gallium monophosphide, defect pair of oxygen substituting for phosphorus and oxygen substituting for phosphorus, in the q = -2 charge state by r²SCAN -> Bader partial charge q on one phosphorus atom lying 4.7 Å from the defect center -0.79 e, Bader partial charge q on one phosphorus atom lying 4.9 Å from the defect center -0.78 e, Bader partial charge q on one phosphorus atom lying 5.1 Å from the defect center -0.81 e, Bader partial charge q on one gallium atom lying 5.1 Å from the defect center 0.78 e, Bader partial charge q on one phosphorus atom lying 5.2 Å from the defect center -0.81 e, Bader partial charge q on one phosphorus atom lying 5.7 Å from the defect center -0.81 e